DFT results

Task: estimate the DFT-r2SCAN result for the (201) surface of In2GeS4 (space group C2/m) (ending in S over S and In).
Answer: tensile surface stress τ averaged over in-plane directions -0.4 N/m

Task: estimate the DFT-r2SCAN result for the (10-10) facet of Hf5Si3N (space group P63/mcm) (terminated by Si over Hf).
Answer: tensile surface stress τ averaged over in-plane directions 3.2 N/m

Q: What does DFT-r2SCAN give for the (101) facet of Cu3PSe4 (space group I-42m) (terminated by a half-occupied layer of Cu over Se and Cu)?
A: The tensile surface stress τ averaged over in-plane directions is -0.4 N/m.

Q: What does r²SCAN+rVV10 give for the (10-11) surface of RbHoSe2 (space group R-3m) (ending in half a plane of Rb over Se) (remark: 4f levels left out)?
A: The tensile surface stress τ averaged over in-plane directions is 0.5 N/m.

Q: What does DFT-r2SCAN give for the (111) facet of D03-ordered Fe3Al (terminated by a half-occupied layer of Fe over Fe and Al)?
A: The tensile surface stress τ averaged over in-plane directions is 0.1 N/m.

Q: What does DFT-r2SCAN give for the (110) facet of Ca (space group Im-3m) (terminated by Ca over Ca)?
A: The tensile surface stress τ averaged over in-plane directions is -0.1 N/m.

Q: What does DFT-r2SCAN give for the (110) facet of BaBi2F8 (space group C2/m) (terminated by F over BiF)?
A: The tensile surface stress τ averaged over in-plane directions is -0.5 N/m.

Task: estimate the r²SCAN+rVV10 result for the (110) facet of HgZnTe2 (space group Pmc21) (terminated by HgZnTe2 over HgZnTe2).
Answer: tensile surface stress τ averaged over in-plane directions 0.2 N/m

Q: What does DFT-r2SCAN give for the (112) facet of NiPt (space group I41/amd) (terminated by NiPt over NiPt)?
A: The tensile surface stress τ averaged over in-plane directions is 2.9 N/m.

Task: estimate the r²SCAN+rVV10 result for the (10-12) facet of La3P2Te (space group P-3m1) (terminated by La over LaP2Te).
Answer: tensile surface stress τ averaged over in-plane directions 1.0 N/m

Task: estimate the r²SCAN+rVV10 result for the (11-20) facet of MgZnTeSe (space group R3m) (terminated by MgZnTeSe over MgZnTeSe).
Answer: tensile surface stress τ averaged over in-plane directions 0.2 N/m

Q: What does DFT-r2SCAN give for the (111) facet of MgAg2Ga (space group Fm-3m) (terminated by a half-occupied layer of Mg over Ag)?
A: The tensile surface stress τ averaged over in-plane directions is 1.2 N/m.